With r2SCAN+rVV10, we obtain for perovskite SrTiO3 with 3 Ba for Sr in 4 formula units (lowest arrangement found, stress-free, space group Pm, pseudocubic axes a ≤ b ≤ c) (remark: not checked against measurements; a lower form of the perovskite cell exists) a unit-cell dimension a of 3.972 Å, a lattice parameter b of 3.981 Å, a length of lattice vector c of 3.981 Å, a formula-unit volume of 62.95 Å^3, an average bond angle at anions shared by neighboring octahedra of 173.0 degrees and a greatest deviation of any interaxial angle from 90° of 0.1 degrees.
Calculations on barium-doped Hf0.5Zr0.5O2 in the polar Pca2_1 phase, Ba on 3.12% of cation sites with compensating V_O on 1.56% of O sites ((111) film at -1% biaxial strain, one quasi-random Zr16Hf15BaO63 cell) with r²SCAN (remark: not checked against measurements) yield an a-axis length of 5.262 Å, a lattice constant b of 5.038 Å and a unit-cell dimension along the c axis of 5.086 Å.
With r2SCAN+rVV10, we obtain for anatase TiO2 with 1 Hf for Ti in 8 formula units ((001) film at -2% biaxial strain, space group P-4, the ideal anatase cell's axes a ≤ b) (remark: not checked against measurements) a unit-cell dimension a of 3.724 Å, a lattice parameter b of 3.724 Å, a length of lattice vector c of 9.970 Å and a formula-unit volume of 34.56 Å^3.
Calculations on polar orthorhombic (Pca21) ZrO2 with Mg on 3.12% of the cation sites and compensating vacancies on 1.56% of the O sites ((111) film at -2% biaxial strain, one quasi-random Zr31MgO63 cell) with r²SCAN (remark: not checked against measurements) yield an a-axis length of 5.232 Å, a lattice constant b of 5.042 Å and a unit-cell dimension along the c axis of 5.075 Å.
With LDA, we obtain for rutile TiO2 with 1 Ca for Ti and 2 F for O in 16 formula units (lowest arrangement found, stress-free, space group P1, the ideal rutile cell's axes a ≤ b) (remark: not checked against measurements; the rutile cell can't hold a distortion that may lower it) a unit-cell dimension a of 4.577 Å, a lattice parameter b of 4.581 Å, a length of lattice vector c of 2.958 Å, a formula-unit volume of 31.01 Å^3 and a greatest deviation of any interaxial angle from 90° of 0.4 degrees.
Calculations on yttrium-doped Hf0.5Zr0.5O2 in the polar Pca2_1 phase, Y on 6.25% of cation sites with compensating V_O on 1.56% of O sites ((111) film at +1% biaxial strain, one quasi-random Hf15Zr15Y2O63 cell) with LDA (remark: not checked against measurements) yield an a-axis length of 5.223 Å, a lattice constant b of 5.034 Å and a unit-cell dimension along the c axis of 5.063 Å.
Calculations on La,Ta-codoped polar orthorhombic ZrO2 (Pca2₁) with 6.25% La and 6.25% Ta on the cation sites (stress-free, one quasi-random Zr28La2Ta2O64 cell) with r2SCAN+rVV10 (remark: not checked against measurements) yield an a-axis length of 5.290 Å, a lattice constant b of 5.097 Å and a unit-cell dimension along the c axis of 5.114 Å.
Calculations on Hf5Ir3 in P6_3/mcm with r²SCAN yield a unit cell dimension a of 7.943 Å and a length of lattice vector c of 5.503 Å.
With r²SCAN, we obtain for wurtzite Al0.67Sc0.33N co-doped with Mg (2.08% of cation sites) and Ti (2.08% of cation sites) (stress-free, one quasi-random Al30Sc16TiMgN48 cell) (remark: not checked against measurements) an a-axis length of 3.276 Å and a unit-cell dimension along the c axis of 5.007 Å.
With GGA-PBEsol, we obtain for zinc blende AlN with Mg on 12.5% of the cation sites and Ti on 12.5% of the cation sites (stress-free, one quasi-random Al36Mg6Ti6N48 cell) (remark: not checked against measurements) an a-axis length of 4.440 Å.
Calculations on Y2CdGe2 in P4/mbm with r²SCAN yield a unit cell dimension a of 7.295 Å and a length of lattice vector c of 4.201 Å.
With r²SCAN, we obtain for 6.25 cat% Sr-doped polar orthorhombic ZrO2 (Pca21) with charge-compensating vacancies on 3.12% of the oxygen sites and dopants sequentially filling neighboring cation layers perpendicular to the c axis (stress-free, Zr30Sr2O62 cell) (remark: not checked against measurements) an a-axis length of 5.289 Å, a lattice constant b of 5.099 Å and a unit-cell dimension along the c axis of 5.147 Å.
With r²SCAN, we obtain for layered hexagonal (held flat) GaN with Y on 8.33% of the cation sites (clamped to the wurtzite phase's (0001) plane at +3% biaxial strain, one quasi-random Ga44Y4N48 cell) (remark: not checked against measurements) an a-axis length of 3.336 Å and a unit-cell dimension along the c axis of 4.829 Å.
Calculations on NiPdSi in P-62m with r²SCAN yield a unit cell dimension a of 6.075 Å and a length of lattice vector c of 3.501 Å.
Calculations on wurtzite Al0.67Sc0.33N co-doped with Ca (8.33% of cation sites) and Hf (8.33% of cation sites) (stress-free, one quasi-random Al24Sc16Hf4Ca4N48 cell) with r²SCAN (remark: not checked against measurements) yield an a-axis length of 3.386 Å and a unit-cell dimension along the c axis of 4.996 Å.
With r²SCAN, we obtain for Cu in Fm-3m a unit cell dimension a of 3.574 Å. Experiment gives it a = 3.61 Å (cubic).
Calculations on polar orthorhombic Hf0.5Zr0.5O2 (space group 29) with a cation-site Ti fraction of 9.38% (stress-free, one quasi-random Zr15Hf14Ti3O64 cell) with r²SCAN (remark: not checked against measurements) yield an a-axis length of 5.279 Å, a lattice constant b of 5.022 Å and a unit-cell dimension along the c axis of 5.063 Å.
With HSE, we obtain for Y-substituted wurtzite GaN (41.7% cation-site substitution) (stress-free, one quasi-random Ga28Y20N48 cell) (remark: not checked against measurements) an a-axis length of 3.464 Å and a unit-cell dimension along the c axis of 5.329 Å.
Calculations on Ti2Cd in I4/mmm with RPBE yield a unit cell dimension a of 2.895 Å and a length of lattice vector c of 13.682 Å. When it is measured, a = 2.865, c = 13.42 Å (MoSi2 type).
With r²SCAN, we obtain for a random wurtzite Ga0.917In0.083N alloy a cell parameter a of 3.214 Å, a lattice constant c of 5.227 Å, a Ga-N bond length (average) of 1.953 Å and an In-N bond length (average) of 2.118 Å.
Calculations on wurtzite AlN co-doped with Mg (8.33% of cation sites) and Hf (8.33% of cation sites) ((0001) film at +2% biaxial strain, one quasi-random Al40Mg4Hf4N48 cell) with GGA-PBEsol (remark: not checked against measurements) yield an a-axis length of 3.243 Å and a unit-cell dimension along the c axis of 4.914 Å.
Calculations on bcc W with RPBE yield a unit cell dimension a of 3.197 Å. When it is measured, a = 3.16 Å (powder, Debye-Scherrer X-ray diffraction).
Calculations on beta-brass (CuZn) in Pm-3m with RPBE yield a unit cell dimension a of 3.0014 Å. As measured, CuZn (Pm-3m) has a = 2.94 Å (β-brass, CsCl type, 298 K).
Calculations on the layered hexagonal polymorph of AlN (kept unbuckled) with yttrium on 16.7% of all metal sites (those of one basal plane filled before the adjacent plane is started) (stress-free, Al40Y8N48 cell) with GGA-PBEsol (remark: not checked against measurements) yield an a-axis length of 3.459 Å and a unit-cell dimension along the c axis of 4.268 Å.